DFT results

| compound | space group | case | method | result |
|---|---|---|---|---|
| monoclinic AgGaO₈Se₂ | C2/m, #12 | +3.6% strain along [001], no Poisson relaxation | r2SCAN | E_strain 2.725 meV/atom; uniaxial stress (tension positive) 2.199 GPa |
| orthorhombic In₃LaMgPt | Pmma, #51 | -4.5% isotropic strain within the (001) plane | MACE-MPA-0 (machine-learned potential) | E_strain 36.65 meV/atom; average in-plane normal stress (+ tensile, − compressive) -5.777 GPa |
| tetragonal Fe₃MnNi₁₂ | P4/mmm, #123 | +0.5% [110] uniaxial strain | MEAM (force field) | E_strain 0.205 meV/atom; uniaxial stress (tension positive) 1.159 GPa |
| monoclinic Ba₂O₈Si₃ | P2₁, #4 | under biaxial strain of +1.5% in the (001) plane, other dimensions fixed | PET-OMAD-S (machine-learned potential) | E_strain 2.639 meV/atom; average in-plane normal stress (+ tensile, − compressive) 1.714 GPa |